Computed values

Task: estimate the rVV10 result for SnGeS2Se2 [P2_1/m, monoclinic].
Answer: formation energy -0.26 eV per atom

Task: estimate the LDA result for LaAlTaNbO8 [P2, monoclinic] (remark: doubtful: it includes the strain energy of another functional's geometry).
Answer: formation energy -3.28 eV per atom